Relaxed structures from a DFT study of N on O's site near the interface of amorphous Al2O3 on amorphous InGaZnO4

They can include metastable forms and reference structures, such as a clean host or a free molecule. Learned potentials proposed many of the starting structures, and made any amorphous part.

A periodic cell (Al104Ga40In40NO315Zn40, net moment 1 μB), relaxed in HSE06:
540
Lattice="11 11 0 -11 11 0 0 0 25.6374" pbc="T T T"
O -3.422 9.462 0.215
O 7.572 9.465 0.216
O 0.262 9.904 0.229
O 0.255 20.901 0.216
Ga -2.696 3.748 0.301
Ga -2.699 14.758 0.306
In 2.584 3.949 0.484
In 2.58 14.956 0.497
O -5.301 7.197 0.646
O 5.697 7.195 0.645
Zn -4.09 11.225 0.649
Zn 6.908 11.229 0.651
Zn -7.467 11.545 0.657
Zn 3.536 11.551 0.672
In -1.594 9.068 1.046
In -1.597 20.069 1.043
O -2.019 5.322 1.074
In -0.046 6.125 1.143
In -7.426 7.523 1.062
In 3.575 7.516 1.058
O 1.388 7.704 1.109
Ga -5.316 16.309 1.065
O -2.02 16.329 1.085
Ga 5.684 16.312 1.07
In -0.047 17.133 1.148
O 1.386 18.71 1.107
O -5.165 14.218 1.168
O 5.833 14.224 1.174
O 3.833 5.396 1.276
O 3.833 16.403 1.286
O -1.918 2.679 1.61
Zn -0.007 2.874 1.609
O -7.665 9.81 1.577
O 3.337 9.809 1.578
O -7.951 13.205 1.631
O 3.052 13.212 1.641
O -1.923 13.684 1.612
Zn -0.013 13.883 1.617
O 0.383 0.942 1.713
O 0.384 11.953 1.724
Zn -9.546 9.644 1.811
Zn 1.46 9.636 1.82
O 0.919 4.465 2.179
O 0.919 15.47 2.183
O -5.187 11.281 2.318
O 5.809 11.286 2.319
O -1.343 7.526 2.515
O -2.192 10.554 2.484
O 8.805 10.556 2.481
O -1.342 18.532 2.516
Ga -5.183 13.101 2.562
Ga 5.813 13.106 2.568
O -4.622 5.566 2.858
Zn -2.56 5.793 2.929
O -4.624 16.562 2.854
Zn -2.558 16.798 2.939
O -6.709 7.703 3.07
O 4.287 7.699 3.066
Ga -0.628 11.282 3.087
Ga 10.37 11.283 3.082
Ga -8.15 13.014 3.431
Ga 2.847 13.018 3.439
Zn -2.143 2.852 3.518
O 0.413 9.713 3.487
In -6.729 9.876 3.458
In 4.27 9.874 3.459
Zn -2.144 13.852 3.522
O 0.414 20.718 3.487
O 1.07 6.705 3.701
O 1.069 17.71 3.703
O -3.833 13.043 3.815
O 7.167 13.046 3.815
Ga -0.25 7.963 3.945
O -6.394 13.657 3.875
O 4.604 13.66 3.882
Ga -0.249 18.97 3.946
Ga 1.355 4.862 3.962
Zn -5.999 15.665 3.98
Zn 4.999 15.671 3.983
Ga 1.354 15.868 3.968
In -3.615 10.9 4.131
In 7.38 10.904 4.128
O -8.094 11.341 4.127
O 2.905 11.342 4.124
O -1.701 4.546 4.26
Zn 2.885 7.108 4.267
In -4.986 7.329 4.287
In 6.009 7.323 4.277
O -1.695 15.543 4.266
Zn 2.887 18.11 4.267
O 1.645 2.998 4.361
O -4.974 9.385 4.403
O 6.028 9.38 4.396
O 1.642 14.002 4.369
O -0.883 1.446 4.482
O -0.882 12.447 4.484
O 3.216 5.172 4.561
O 3.213 16.174 4.566
O -3.109 6.903 5.011
Zn -9.391 10.173 5.037
Zn 1.612 10.17 5.032
O -3.111 17.894 4.994
O -8.031 8.822 5.13
O 2.974 8.822 5.126
O -2.249 10.07 5.507
O 8.741 10.07 5.504
Ga -5.293 13.397 5.503
Ga 5.7 13.4 5.51
O -4.824 15.199 5.525
O 6.169 15.202 5.53
Zn 0.136 2.947 5.675
O -0.372 8.106 5.737
Zn 0.129 13.961 5.679
O -0.384 19.109 5.738
O 0.86 4.904 5.883
O -4.426 11.869 5.938
O 6.568 11.87 5.938
O 0.859 15.914 5.889
In -2.755 5.007 5.954
In -2.758 16.003 5.955
O -5.949 6.837 6.12
O 5.058 6.837 6.119
In 2.792 4.033 6.372
In 2.789 15.038 6.379
In -1.227 11.539 6.492
In 9.769 11.532 6.492
In -2.342 8.228 6.571
O -6.857 13.323 6.583
O 4.135 13.322 6.589
In -2.361 19.223 6.554
Zn 0.283 6.539 6.717
O -10.185 10.729 6.73
O 0.828 10.737 6.725
Zn 0.274 17.546 6.722
In -7.134 8.296 6.935
In 3.874 8.297 6.933
O -1.26 2.592 7.04
O -1.268 13.6 7.037
Zn -8.246 11.938 7.115
Zn 2.738 11.939 7.118
O 1.5 2.53 7.188
O 1.493 13.541 7.195
O -6.844 10.392 7.298
O 4.155 10.392 7.298
Zn -5.365 5.393 7.379
O -1.605 6.305 7.366
Zn -5.366 16.4 7.386
O -1.618 17.313 7.365
O 1.734 7.696 7.612
O 1.721 18.699 7.622
In -4.623 10.818 7.672
In 6.376 10.819 7.673
O -3.562 4.426 7.783
O -3.937 8.814 7.807
O 7.058 8.813 7.804
O -3.568 15.438 7.789
Ga 0.825 9.31 7.922
Ga 0.817 20.315 7.939
O 3.991 4.497 7.999
O 3.992 15.494 8.008
O -2.557 11.424 8.155
O 8.443 11.418 8.158
In -2.907 13.563 8.513
In 8.094 13.553 8.515
O -0.863 9.059 8.646
Ga -6.579 13.723 8.557
Ga 4.416 13.715 8.562
O -4.911 12.893 8.654
O 6.086 12.889 8.66
O -0.857 20.075 8.7
In 0.246 3.017 8.812
In 0.248 14.026 8.822
Zn -2.437 5.507 9.01
O -6.796 8.325 9.024
O 4.204 8.327 9.026
Zn -2.444 16.525 9.017
O -7.653 12.172 9.113
O 3.339 12.165 9.116
Ga -7.105 10.22 9.192
Ga 3.891 10.22 9.19
O -5.078 6.108 9.27
O 5.924 6.117 9.279
O -9.012 9.775 9.354
O 1.98 9.77 9.354
O -0.03 1.099 9.567
O -1.557 3.789 9.638
Zn 2.257 7.591 9.578
In -4.697 8.134 9.639
In 6.302 8.143 9.646
O -0.025 12.099 9.554
O -1.557 14.801 9.635
Zn 2.256 18.596 9.585
O -5.291 10.381 9.783
O 5.706 10.379 9.786
O 1.663 3.909 10.011
In -1.626 10.933 9.991
In 9.378 10.916 10.001
O 1.659 14.912 10.028
Ga -1.013 7.906 10.143
Zn -9.32 11.521 10.137
Zn 1.677 11.514 10.149
O -2.669 7.053 10.222
O -2.668 18.066 10.241
Ga -1.009 18.921 10.201
Ga 4.708 5.304 10.375
O 0.485 6.924 10.396
O -6.482 14.447 10.371
O 4.511 14.436 10.375
Ga 4.702 16.293 10.359
O 0.494 17.94 10.427
Zn -4.855 12.238 10.552
Zn 6.144 12.234 10.561
O -2.903 12.509 10.591
O 8.095 12.494 10.595
O 3.226 6.436 10.769
O 3.226 17.427 10.763
Ga 2.868 3.037 11.183
Ga 2.861 14.037 11.194
O -1.255 9.373 11.305
O -1.26 20.383 11.363
In 1.182 5.322 11.605
In 1.193 16.341 11.631
In -1.803 2.832 11.745
O -8.817 12.433 11.71
O 2.18 12.428 11.723
In -1.805 13.856 11.739
O -7.605 9.351 11.845
O -5.096 8.48 11.949
O 3.388 9.37 11.866
O -5.549 5.927 12.022
O 5.445 5.939 12.036
Zn -3.451 6.259 11.968
Ga -6.764 7.513 11.979
Ga 4.228 7.525 11.992
O 5.899 8.489 11.97
Zn -3.451 17.286 11.989
O -5.738 12.21 12.235
O 5.265 12.215 12.248
O -0.046 3.67 12.267
O -0.065 14.722 12.273
O -2.875 4.508 12.406
Zn -6.001 10.325 12.413
Zn 5 10.331 12.429
O -2.89 15.524 12.401
O 2.838 4.271 12.513
O 2.84 15.27 12.525
O -0.874 1.074 12.812
O -0.863 12.101 12.792
Ga 0.949 1.279 13.053
Ga -1.204 8.93 13.101
Ga 0.957 12.277 13.076
O -2.694 7.744 13.21
O -2.696 18.764 13.247
Ga -1.203 19.958 13.177
Ga -8.704 9.097 13.328
Ga 2.289 9.119 13.348
Zn 4.353 4.901 13.438
O 0.548 8.279 13.427
Zn 4.361 15.901 13.437
O 3.266 7.36 13.523
O 3.28 18.349 13.516
O 0.549 19.283 13.456
O 0.583 5.609 13.641
Ga -5.057 13.035 13.689
Ga 5.941 13.034 13.709
O 0.601 16.628 13.682
Ga -4.304 8.428 13.757
Ga 6.689 8.439 13.785
O -3.208 13.187 13.78
O 7.791 13.175 13.8
O -9.43 10.757 13.884
O 1.537 10.755 13.935
O -5.128 14.836 14.024
O 5.881 14.839 14.029
Al -3.235 4.047 14.069
Al 0.067 3.989 14.055
O -4.741 10.178 14.068
O 6.246 10.187 14.095
Al 0.056 15.011 14.058
Al -3.246 15.061 14.064
O 1.021 2.53 14.346
O 1.014 13.554 14.345
Al 0.657 6.976 14.647
O -1.513 9.935 14.585
O 9.51 9.927 14.693
Al 0.648 17.998 14.695
In 9.307 12.05 14.813
In -1.69 12.068 14.786
O -1.556 14.827 14.849
O -1.545 3.809 14.851
O -3.514 5.568 15.049
O -3.53 16.582 15.041
O -7.85 9.24 15.097
O 3.104 9.227 15.127
O -5.238 7.598 15.219
O 5.734 7.604 15.23
Al -7.335 7.511 15.328
Al 3.645 7.503 15.335
O 4.131 5.694 15.353
O -5.675 12.441 15.37
O 5.311 12.452 15.39
O 4.141 16.699 15.354
O -0.789 7.234 15.599
Al -9.019 10.454 15.61
O 1.978 6.766 15.748
Al 1.946 10.439 15.678
Al -4.801 10.924 15.665
Al 6.18 10.934 15.694
O -0.783 18.242 15.674
O 3.087 3.403 15.848
Al -5.157 5.676 15.822
O 3.078 14.411 15.848
Al -5.168 16.679 15.826
O 1.998 17.786 15.765
Al -1.163 8.969 16.036
Al 1.423 2.524 16.091
O 0.682 4.264 16.114
Al 2.462 5.047 16.099
Al -2.345 6.485 16.059
Al 1.407 13.535 16.094
O 0.676 15.274 16.139
Al 2.464 16.057 16.098
Al -2.362 17.497 16.062
O -3.166 11.316 16.218
O 7.814 11.326 16.241
Al -1.142 19.972 16.196
O -8.733 11.998 16.31
O 2.238 12.006 16.323
O 0.548 20.651 16.34
O -2.793 8.24 16.37
O 8.174 8.237 16.381
O 0.457 9.667 16.388
Al -6.388 13.755 16.408
Al 4.596 13.765 16.428
O -0.453 1.872 16.473
O -0.474 12.879 16.45
Al -1.158 3.577 16.668
Al -1.176 14.577 16.667
O -5.44 9.744 16.791
O 5.524 9.75 16.811
O -5.244 15.091 16.771
O 5.758 15.095 16.784
Al -4.471 8.207 16.928
Al 6.495 8.202 16.932
O -2.051 5.147 17.206
O -2.924 13.807 17.247
O 8.095 13.819 17.249
O -2.076 16.141 17.199
O -7.018 7.672 17.296
O 3.954 7.66 17.298
O -4.33 6.381 17.362
O -4.356 17.372 17.367
Al -3.704 4.33 17.622
Al -3.716 15.323 17.622
O -8.219 10.184 17.722
O 2.716 10.165 17.698
Al 4.174 9.306 17.845
Al -3.095 12.151 17.773
Al 7.893 12.169 17.787
O 2.527 5.211 17.869
Al -6.771 9.312 17.853
O -6.68 12.935 17.928
O 4.269 12.955 17.945
O 2.537 16.218 17.868
Al 1.059 20.583 18.038
O 1.555 2.568 18.066
Al 0.973 9.583 18.101
Al -8.331 12.062 18.137
O 1.528 13.581 18.072
Al 2.62 12.059 18.154
Al 2.73 6.874 18.343
Al 2.752 17.883 18.329
O -0.816 20.068 18.383
O -0.66 3.515 18.502
O -0.689 14.513 18.502
Al -0.1 1.787 18.626
Al 1.154 4.303 18.635
O 1.376 7.948 18.574
O -0.802 9.095 18.597
O 6.453 11.583 18.633
Al 1.144 15.314 18.609
O 1.392 18.956 18.567
O -4.261 8.488 18.712
O 6.678 8.471 18.716
O -4.504 11.529 18.65
O 9.331 11.821 18.746
Al -0.117 12.798 18.657
O -10.15 11.173 18.82
O 0.865 11.211 18.842
O -1.674 11.814 18.756
O 0.127 5.749 18.911
O 0.108 16.752 18.852
Al -3.79 6.778 19.148
Al -3.806 17.776 19.144
Al -1.534 5.049 19.213
Al -1.55 16.056 19.195
Al -0.299 18.431 19.229
O -3.534 4.745 19.334
O -2.054 6.83 19.334
Al -0.304 7.439 19.29
O -3.534 15.747 19.331
O -2.062 17.85 19.308
Al -5.865 12.513 19.471
Al 5.092 12.537 19.48
O -6.432 9.349 19.638
O 4.531 9.362 19.634
Al 9.562 10.27 19.561
Al 6.331 10.003 19.738
Al -1.516 10.31 19.665
Al -4.611 9.963 19.793
O 3.467 6.739 19.949
O -7.654 11.898 19.884
O 3.322 11.893 19.898
O 3.469 17.747 19.942
O 1.882 4.24 20.342
O 1.857 15.262 20.334
O 0.467 1.903 20.431
O -5.045 6.392 20.353
O 5.951 6.38 20.358
N 8.005 10.095 20.436
O -3.005 10.171 20.51
O 0.442 12.923 20.456
O -5.004 13.804 20.457
O 5.966 13.82 20.464
Al -6.149 7.767 20.742
Al 4.851 7.763 20.739
Al -10.005 11.191 20.701
Al 0.966 11.209 20.728
O -8.905 9.762 20.848
Al -4.842 15.623 20.794
Al 6.149 15.634 20.792
O -1.233 4.702 20.943
O 2.05 9.761 20.855
Al -7.227 10.484 20.938
O -5.426 11.357 20.879
O 5.559 11.369 20.876
O -1.234 15.727 20.926
O 0.101 7.476 21.017
Al 3.736 10.472 20.95
Al 2.94 16.485 21.046
O 0.112 18.486 20.959
O -0.514 21.324 21.03
Al 2.952 5.472 21.056
O -0.566 10.389 21.099
Al 1.302 2.994 21.465
O -4.795 8.784 21.459
O 6.188 8.761 21.486
Al 1.289 14.019 21.469
O 4.375 4.566 21.641
O 4.362 15.588 21.641
Al 0.058 5.775 21.806
Al 1.656 8.172 21.774
Al -4.395 12.665 21.819
Al 6.574 12.678 21.822
Al 0.046 16.8 21.784
Al 1.666 19.175 21.753
O -7.383 8.227 22.006
O 3.609 8.253 22
O 1.826 6.28 22.147
Al -3.407 9.62 22.136
O 1.81 17.288 22.138
Al 7.568 9.619 22.154
O 8.246 13.344 22.241
O -3.818 4.858 22.306
O -2.732 13.35 22.25
O -3.809 15.854 22.307
Al -2.134 4.199 22.388
Al -2.116 15.211 22.385
O -10.013 11.46 22.516
O 0.994 11.475 22.54
O -8.313 13.445 22.497
O 2.676 13.476 22.505
O 0.442 3.972 22.626
O 0.412 14.982 22.628
O -7.135 10.933 22.749
O 3.855 10.947 22.754
Al -0.402 21.225 22.834
Al -0.396 10.245 22.878
Al -6.86 14.355 22.911
Al 4.131 14.384 22.92
O -1.943 9.075 22.991
O 9.053 9.083 23
O -4.011 11.107 23.001
O 6.972 11.117 23.007
O -1.213 5.934 23.084
O -5.392 13.39 23.124
O 5.594 13.41 23.13
O -1.219 16.954 23.066
O 0.76 8.859 23.274
Al -8.545 11.84 23.292
Al 2.459 11.87 23.307
O 0.758 19.846 23.255
O -5.963 6.451 23.62
O 5.035 6.457 23.605
Al -6.852 7.914 23.632
Al 4.147 7.92 23.624
Al -4.419 5.758 23.716
Al -5.651 10.838 23.721
Al 5.335 10.843 23.731
Al -4.421 16.761 23.709
Al -1.716 7.459 23.754
Al -1.722 18.467 23.756
Al -2.297 12.736 23.868
Al 8.688 12.719 23.856
O -1.693 3.538 24.189
O -3.413 7.16 24.188
O -5.635 9.132 24.238
O 5.358 9.138 24.244
O -1.013 11.533 24.182
O 9.983 11.527 24.154
O -1.691 14.554 24.204
O -3.418 18.165 24.189
Al 0.096 3.916 24.316
Al 0.099 14.924 24.324
O -6.941 14.47 24.676
O 4.052 14.483 24.686
O 2.83 8.051 24.756
O 2.829 19.055 24.757
O -8.871 11.52 24.949
Al 1.041 8.393 25.005
O 2.136 11.535 24.963
Al -5.287 13.642 25.018
Al 5.707 13.653 25.022
Al 1.037 19.391 24.995
O -4.308 4.611 25.106
O -4.309 15.617 25.105
O 0.996 5.112 25.214
O -0.732 7.656 25.22
Al -4.444 8.216 25.183
Al 6.551 8.218 25.185
O -5.81 11.809 25.213
O 5.184 11.819 25.218
O -3.5 12.959 25.174
O 7.497 12.959 25.173
O 0.998 16.123 25.218
O -0.734 18.653 25.22
O 0.559 2.553 25.321
O 0.564 13.563 25.33
Al 0.419 0.729 25.474
Al 0.428 11.737 25.494
